Formula & Symmetry & System & Theory & Remark & Result \\
\hline
LiSrZnF6 & P312, no. 149 & neutral Li interstitial (Li_i), 27-atom supercell, elemental reference states & HSE06 hybrid DFT & doubtful: it includes the strain energy of another functional's geometry & E_f -7.21 eV \\
TiTa4 & R-3m, no. 166 & Nb substitutional on Ti (NbTi), 1 out of 7 & r2SCAN meta-GGA & - & length of lattice vector a 4.664 angstrom; lattice parameter c 14.24 angstrom; average of the 8 shortest interatomic distances from the doping site 2.835 angstrom; volume change per atom 0.186 % \\
NpS2 & P4/nmm, no. 129 & As substitutional on S (AsS) (8-fold site), 1 out of 16 & GGA-PBEsol & - & length of lattice vector a 3.851 angstrom; lattice parameter c 7.539 angstrom; average of the 8 shortest interatomic distances from the doping site 2.709 angstrom; volume change per atom 0.831 % \\
T′-phase La2CuO4 & - & Ge substitutional on O (GeO) (6-fold site), 1 out of 20 & SG4 & - & density of states N(E) averaged over approximately EF ± 0.4 eV 0.145 states/eV per atom \\